formula & space group & functional & result \\
\hline
F6 Pb1 Ti1 & Fm$\bar{3}$m, No. 225 & DFT (PBEsol) & elastic constant C44 5.39 GPa; Poisson's ratio (Hill average) 0.352 \\
Mg2SnGeP4 & I-4 & PET-MAD-S 1.6 (machine-learned potential) & elastic constant C44 41.20 GPa; Poisson's ratio (Hill average) 0.297; longitudinal speed of sound in a polycrystal 5.638 km/s; transverse speed of sound in a polycrystal 3.030 km/s; elastic Debye temperature 350.9 K \\
ScHf2N3 & P-3m1 & PET-MAD-S 1.6 (machine-learned potential) & elastic constant C44 178.2 GPa; Poisson's ratio (Hill average) 0.222; longitudinal speed of sound in a polycrystal 6.340 km/s; transverse speed of sound in a polycrystal 3.789 km/s; elastic Debye temperature 552.5 K \\
ordered CdS$_{0.4}$Se$_{0.2}$Te$_{0.4}$ & R3m, No. 160 & PET-OMat-S (machine-learned potential) & elastic constant C44 13.28 GPa; Poisson's ratio (Hill average) 0.341; longitudinal speed of sound in a polycrystal 3.458 km/s; transverse speed of sound in a polycrystal 1.699 km/s; elastic Debye temperature 181.3 K \\
Au1 Lu1 Si1 & P6$_3$mc, No. 186 & MACE-MPA-0 (machine-learned potential) & elastic constant C44 70.94 GPa; Poisson's ratio (Hill average) 0.278; longitudinal speed of sound in a polycrystal 3.751 km/s; transverse speed of sound in a polycrystal 2.079 km/s; elastic Debye temperature 258.3 K \\
stannite-type ZnAg$_{2}$GeS$_{4}$ & - & PET-OMat-S (machine-learned potential) & elastic constant C44 29.76 GPa; Poisson's ratio (Hill average) 0.337; longitudinal speed of sound in a polycrystal 4.410 km/s; transverse speed of sound in a polycrystal 2.188 km/s; elastic Debye temperature 260.8 K \\
ordered GeS$_{0.25}$Se$_{0.75}$ & R$\bar{3}$m, No. 166 & PET-OMat-S (machine-learned potential) & elastic constant C44 50.38 GPa; Poisson's ratio (Hill average) 0.236; longitudinal speed of sound in a polycrystal 4.295 km/s; transverse speed of sound in a polycrystal 2.523 km/s; elastic Debye temperature 296.9 K \\
ordered Cd$_{0.25}$Hg$_{0.75}$S$_{0.5}$Te$_{0.5}$ & R3m, No. 160 & DFT (LDA) & elastic constant C44 11.85 GPa; Poisson's ratio (Hill average) 0.373; longitudinal speed of sound in a polycrystal 3.109 km/s; transverse speed of sound in a polycrystal 1.398 km/s; elastic Debye temperature 152.7 K \\
Cl6 Cs2 K1 Rh1 & Fm$\bar{3}$m, No. 225 & DFT (PBEsol) & elastic constant C44 6.04 GPa; Poisson's ratio (Hill average) 0.294; longitudinal speed of sound in a polycrystal 3.140 km/s; transverse speed of sound in a polycrystal 1.695 km/s; elastic Debye temperature 183.1 K \\
Mg1 N2 Zr1 & R$\bar{3}$m, No. 166 & DFT (PBEsol) & elastic constant C44 98.58 GPa; highest zone-centre vibration of the computed cell 627.0 cm⁻¹; Poisson's ratio (Hill average) 0.217; longitudinal speed of sound in a polycrystal 8.311 km/s; transverse speed of sound in a polycrystal 4.996 km/s; elastic Debye temperature 732.9 K \\
Ti4InSiC2 & P-6m2 & PET-OMat-S (machine-learned potential) & elastic constant C44 95.88 GPa; Poisson's ratio (Hill average) 0.216; longitudinal speed of sound in a polycrystal 7.162 km/s; transverse speed of sound in a polycrystal 4.308 km/s; elastic Debye temperature 587.4 K \\
Cu1 Pd1 Sc1 Sn1 & F$\bar{4}$3m, No. 216 & DFT (PBEsol) & elastic constant C44 67.46 GPa; Poisson's ratio (Hill average) 0.383 \\